{"formula": "Ga4GeSb2Se", "sg": "I-42m, tetragonal", "xc": "HSE06", "calculated VBM–CBM gap [eV]": 0.66}
{"formula": "Ba3ZrNb2O9", "sg": "P-3m1", "xc": "HSE06", "calculated VBM–CBM gap [eV]": 0.00}
{"formula": "Sm3InS6", "sg": "Pnnm, orthorhombic", "xc": "DD-RSH-CAM", "remark": "4f levels left out", "calculated VBM–CBM gap [eV]": 1.93}
{"formula": "NdBrF2", "sg": "P2_1/m, monoclinic", "xc": "HSE06", "remark": "4f levels left out", "calculated VBM–CBM gap [eV]": 5.64}